DFT results

LAK on r2SCAN geometries run on heavily Cd-doped 4H-SiC (P6_3mc) with 6.25% substitution on the C sublattice (3.0×10²¹ cm⁻³), periodic array of neutral dopants, site beside 4 Si (hexagonal), at the undoped r2SCAN lattice, site symmetry 3m, no spin-orbit coupling (remark: not checked against measurements; the structure may be peculiar to so small a cell; another form is close in energy, and other methods may prefer it; the conduction band edge is ill-defined) finished: doping-induced shift of the lowest level of the split conduction band edge = -2.669 eV, fraction of conduction-band-edge spectral weight in the lowest of the split levels = 13 %, ΔE of the second-lowest split CBM level (doped minus undoped) = 0.198 eV, fraction of conduction-band-edge spectral weight in the second lowest of the split levels = 10 %, shift of the third-lowest component of the split CBM relative to the undoped CBM = 0.314 eV, spectral weight of the third-lowest CBM-derived level = 41 %
r2SCAN ΔSCF on HSE06 geometries run on SiO2 over Si3N4, Si atom (bonded to 1 O at 1.65 Å and 3 N at 1.72 to 1.76 Å; 3.0 Å from the defect's centre; 1.8 Å into the amorphous Si3N4 from the interface) at an N dangling bond (backed by two Si) with Se in place of the N (charge 0; 4.2 Å into the amorphous Si3N4 from the interface) in a stack (remark: atoms' shifts narrowly missed their lab check; one small model of the interface; the frozen core made Si's shifts 12% too large in test molecules) finished: core-level shift (CLS) of Si 2p from its mean binding energy inside the pristine (defect-free) amorphous Si3N4 = 0.38 eV
optB88-vdW//rev-vdW-DF2 run on the reaction CH3CHI* → CH2CHI* + H* on Pt(111) (remark: not checked against measurements) finished: reaction energy E_rxn, non-interacting separate adsorbates = 0.10 eV
rev-vdW-DF2 run on bare Ni(111) surface, ordered monolayer of the phosphonic acid C12H24F3O3P (R-PO(OH)2 → RPO3H* + ½ H2, R = 12,12,12-trifluorododecyl), 3.21 molecules per nm², 1 per cell (remark: not checked against measurements; uncertain by about 0.2 μB) finished: m_spin(coated FM slab) − m_spin(uncoated FM slab) = 0.1 μB per molecule
r2SCAN run on ordered In0.25Al0.75P (P-43m, #215), Pt_In defect, an ordered alloy (remark: this charge state isn't settled) finished: nearest-neighbor Pt-P distance (charge state +1) = 2.34 Å, magnitude of the Pt displacement from its lattice site for defect charge +1 = 0.13 Å, nearest-neighbor Pt-P distance (charge state 0) = 2.38 Å, magnitude of the Pt displacement from its lattice site for defect charge 0 = 0.00 Å, nearest-neighbor Pt-P distance (charge state -1) = 2.36 Å, magnitude of the Pt displacement from its lattice site for defect charge -1 = 0.15 Å
r2SCAN run on wurtzite AlN, Hf_Al-C_N complex, in its lowest form at each charge (remark: not checked against measurements) finished: relaxation volume in charge state 0 = 11.0 Å3, rate of change of formation energy with (001) in-plane biaxial tensile strain at charge 0 = -309 meV/%, strain derivative of the defect formation energy under uniaxial tension along [100], charge state 0 = -110 meV/%
r2SCAN ΔSCF on HSE06 geometries run on nitrided 4H-SiC/SiO2 stack with (0001) and (000-1) interfaces, C atom (bonded to 2 H at 1.09 Å and 2 Si at 1.93 to 1.97 Å; bonded to the added H; 1.3 Å into the amorphous SiO2 from the interface at the Si face (0001) of 4H-SiC) at interstitial H (charge 0; spin moment 1 μB; 1.5 Å into the amorphous SiO2 from the interface at the Si face (0001) of 4H-SiC) in a stack (remark: atoms' shifts narrowly missed their lab check; one small model of the interface; the mean of any spin-split line; includes a wider rearrangement of the stack; atoms move off their sites; includes this model's interface dipole) finished: C 1s core-level shift (CLS) referenced to the average binding energy inside the 4H-SiC with the defect absent = 0.52 eV
PBEsol run on Al,Y-codoped polar orthorhombic (Pca2_1) HfO2 with Al on 3.12% and Y on 3.12% of the cation sites and compensating vacancies on 1.56% of the O sites, stress-free, one quasi-random Hf30AlYO63 cell, uniform polarization reversal with oxygen crossing the cation planes, through Pbcm (remark: not checked against measurements) finished: barrier height for polarization switching = 148.5 meV per formula unit, energy of the polarization-reversed state with respect to the starting state, for a fixed dopant arrangement = -0.7 meV per formula unit, Psp (half the switching charge along c) = 70.0 μC cm⁻²
RPBE + transition-state theory with a kT/h prefactor run on O vacancy near the interface of SiO2 on relaxed Si0.25Ge0.75(001), 0.1 Å into the Si0.25Ge0.75 from interface 1, total charge 0, reaction: Si-Si + H2 → Si-H + H-Si (remark: one path at one site in one model; may include a change elsewhere in the stack; the reactants have a lower arrangement; not checked against measurements) finished: log10 of the forward rate constant (s⁻¹) from the ZPE-corrected barrier at 125 °C = -14.1, log10 of the forward rate constant (s⁻¹) from the ZPE-corrected barrier at 400 °C = -2.9
LAK on r2SCAN geometries run on indium gallium oxide (amorphous, 1 In per 2 Ga), Ga atom (bonded to 4 O; to 5 O without the defect; 2.11 Å from the defect) at an O vacancy (charge 0; the missing O was bonded to 3 Ga; nearest metals Ga at 1.6 Å, Ga at 2.0 Å, Ga at 2.1 Å, In at 3.3 Å and Ga at 3.4 Å) (remark: such values missed their lab check; a learned potential made the glass; includes a lasting rearrangement of the glass) finished: nuclear quadrupole coupling constant C_Q of ⁷¹Ga = -23.5 MHz
HISS run on 4H-SiC, O_i-H_i complex, net spin 1 μB at charge 0 and 0 μB at charge -1, in a metastable form at charge -1 (remark: one charge is never the lowest (negative U); such values missed their lab check) finished: reorganisation energy λ for q = 0, starting at the q = -1 equilibrium geometry = 0.77 eV, Huang-Rhys parameter for charge state 0, from the relaxed geometry of charge state -1 = 20, ħΩ (charge 0, 0/-1 configuration coordinate) = 35 meV, reorganisation energy λ for q = -1, starting at the q = 0 equilibrium geometry = 0.54 eV, Huang-Rhys parameter for charge state -1, from the relaxed geometry of charge state 0 = 11, ħΩ (charge -1, 0/-1 configuration coordinate) = 43 meV
r2SCAN-D4/SMD//B3LYP-D4 run on the aqueous oxidation of the Ge-Ge bond of GeH(GeH3)(SiH3)-GeH3 (a cluster model of SiGe) by peracetic acid, 3 further explicit waters, etchant at 1 mol/L, one-step oxidation (remark: this method missed its lab check; the change with temperature is unreliable; B3LYP-D4 and ωB97M-V disagree, so the saddle may be misplaced; ωB97M-V's barriers for Ge and SiGe are far above those from measured etch rates) finished: base-10 logarithm of the per-bond Eyring rate in s⁻¹ at 80 °C and an etchant concentration of 1 mol L⁻¹ = -2.0